First-principles data

crystal; space group; functional; result
Ca2CrWO6; P-1; r²SCAN+U; "elastic constant (C11) 247 GPa; elastic constant (C12) 166 GPa; elastic constant (C13) 122 GPa; elastic constant (C22) 275 GPa; elastic constant (C23) 123 GPa; elastic constant (C33) 340 GPa"
BiInSnBr6; P-31c; r²SCAN shifted to the HSE06 gap + SOC; "calculated onset above band gap 0.20 eV; onset of direct absorption at 10 per μm 2.34 eV; direct absorption at 589 nm 5.1 per μm; efficiency of an ideal solar cell 0.5 μm thick by direct absorption 26.4 %"
C14H26N2O10; P1; r²SCAN+rVV10 shifted to the HSE06 gap; "onset of direct absorption at 1 per μm 6.64 eV; calculated onset above band gap 0.15 eV; onset of direct absorption at 10 per μm 7.68 eV; direct absorption at 589 nm 0.00 per μm; efficiency of an ideal solar cell 0.5 μm thick by direct absorption 0.0 %"
Hf6CrSb2; P-62m; r2SCAN meta-GGA; states at Fermi level with spin-orbit coupling 0.55 per eV per atom
YPd6Zn5; Cmmm; r2SCAN meta-GGA; "states at the Fermi level per eV per atom of its element (Y 4d) 0.51; states at the Fermi level per eV per atom of its element (Pd 4d) 0.12; states at the Fermi level per eV per atom of its element (Zn 3d) 0.007"
Y3Au2In; P4/mmm; r2SCAN meta-GGA; "interband ε2 (3 eV) 12; interband ε2 (5 eV) 6.0"
In4Br7; R-3m; HSE06 hybrid DFT; "calculated least direct gap 3.11 eV; calculated band gap with spin-orbit coupling 2.93 eV"
Ca2Pt2Zn15; R-3m; r2SCAN meta-GGA; volume 16 Å³/atom
K3Sr2US6; C2/m; r²SCAN+rVV10; "mean Bader charge (K) 0.81 e; mean Bader charge (Sr) 1.52 e; mean Bader charge (U) 2.21 e; mean Bader charge (S) -1.28 e"
LiMnCl3; R-3; r²SCAN+U shifted to the HSE06 gap; "refractive index at long wavelengths 1.77; electronic permittivity 3.13; refractive index at 589 nm 1.80; birefringence at long wavelengths 0.007; birefringence at 589 nm 0.007; Abbe number 43"
SrMg5Si2; Immm; r2SCAN meta-GGA; "interband ε2 (0.5 eV) 19; interband ε2 (0.75 eV) 24; interband ε2 (1 eV) 23; interband ε2 (1.25 eV) 21; interband ε2 (1.5 eV) 18; interband ε2 (2 eV) 24"
NaLiNpSe3; P21/m; HSE06 hybrid DFT; calculated band gap 1.9 eV